Calculated properties

Formula	Space group	System	Method	Remark	Surface energy [J/m^2]	experiment
orthorhombic In₃PAsSb	#44	(100) facet, thickness t = 6.5 Å	r2SCAN	-	0.58	-
rock-salt TiN	Fm-3m	(001) surface, 14.9 Å film	MEAM (force field)	-	1.77	-
monoclinic gallium niobate	#12	(110) facet, thickness t = 10.8 Å	r2SCAN	doubtful: it includes the strain energy of another functional's geometry	0.85	-
orthorhombic Fe₂CoPd	#63	(001) facet, thickness t = 6.1 Å	PBEsol	-	2.17	-
monoclinic Cu₂Al₃	#12	(010) facet, thickness t = 4.4 Å	PBEsol	-	1.38	-
tetragonal protactinium dicarbide	#139	(001) facet, thickness t = 6.1 Å	LDA	doubtful: it includes the strain energy of another functional's geometry	1.98	-
rhombohedral InAlZnO₄	#160	(112̄0) facet, thickness t = 8.2 Å	PBE	-	1.02	-
trigonal lithium zirconium nitride	#164	(101̄1) facet, thickness t = 10.0 Å	r2SCAN	doubtful: it includes the strain energy of another functional's geometry	2.33	-
orthorhombic WMoSi₄	#65	(010) facet, thickness t = 15.7 Å	optB88-vdW	doubtful: it includes the strain energy of another functional's geometry	2.47	-
rhombohedral GaAlO₃	#161	(112̄0) facet, thickness t = 9.8 Å	vdW-DF	doubtful: it includes the strain energy of another functional's geometry	1.70	-
cubic MoSi	#198	(001) facet, thickness t = 4.8 Å	optB86b-vdW	doubtful: it includes the strain energy of another functional's geometry	2.39	-
orthorhombic TaAl	#65	(010) facet, thickness t = 6.3 Å	r2SCAN	doubtful: it includes the strain energy of another functional's geometry	2.15	-
zinc-blende GaP	F-43m	(110) surface, 21.1 Å film	PBE+D3	doubtful: it includes the strain energy of another functional's geometry	0.97	surface energy 1.9 J/m² (zinc-blende, (110) face)
tetragonal BaFe2As2	I4/mmm	(101) surface, 7.6 Å film	PBE	doubtful	1.07	-
orthorhombic FeTeS	#31	(100) facet, thickness t = 9.0 Å	PBEsol	doubtful	1.21	-
monoclinic Sc₅AlN₆	#12	(100) facet, thickness t = 13.2 Å	PET-MAD-S 1.6 (machine-learned potential)	-	1.32	-
tetragonal tin monophosphide	-	(100) facet, thickness t = 5.8 Å	PET-OMAD-S (machine-learned potential)	-	0.81	-
SrHg	Pm-3m	(110) surface, 5.7 Å film	PBEsol	doubtful: it includes the strain energy of another functional's geometry	0.55	-
orthorhombic ZnSb	Pbca	(010) surface, 3.9 Å film	PET-OMat-S+D3(BJ) (machine-learned potential)	-	0.53	-
face-centered cubic aluminum	-	(110) facet, thickness t = 5.6 Å	PBE	doubtful: it includes the strain energy of another functional's geometry	0.93	Al (fcc, Fm-3m): mean surface energy 1.1 J/m²
MgZnF4	Cmmm	(010) surface, 13.5 Å film	PET-MAD-S 1.6+D3(BJ) (machine-learned potential)	-	0.82	-
HfSiTe	P4/nmm	(100) surface, 5.5 Å film	r2SCAN	doubtful: it includes the strain energy of another functional's geometry	1.58	-
low-temperature LaIr₂Si₂	-	(100) facet, thickness t = 4.1 Å	PBEsol	doubtful: it includes the strain energy of another functional's geometry	2.00	-
HfTiSi2	P21/m	(010) surface, 3.7 Å film	PBE	doubtful: it includes the strain energy of another functional's geometry	1.91	-
monoclinic MgZn₂S₃	#8	(010) facet, thickness t = 17.2 Å	optB88-vdW	-	0.74	-
orthorhombic TiNb₂CN₂	#44	(010) facet, thickness t = 6.5 Å	PBEsol	-	1.65	-
hexagonal close-packed ruthenium	-	(101̄0) facet, thickness t = 14.0 Å	EAM (force field)	-	2.93	-
L12 Fe₃Pd	-	(111) facet, thickness t = 6.5 Å	revPBE	doubtful: it includes the strain energy of another functional's geometry	1.69	-
alpha-quartz GeO2	P3221	(0001) surface, 7.6 Å film	r2SCAN	doubtful: it includes the strain energy of another functional's geometry	1.00	-
orthorhombic titanium monosilicide	#65	(010) facet, thickness t = 16.5 Å	PBEsol	-	1.38	-
orthorhombic calcium plumbate	#55	(010) facet, thickness t = 9.9 Å	PBE+D3	doubtful: it includes the strain energy of another functional's geometry	1.35	-
wurtzite aluminum arsenide	-	(112̄0) facet, thickness t = 8.0 Å	PET-OMat-S (machine-learned potential)	-	0.63	-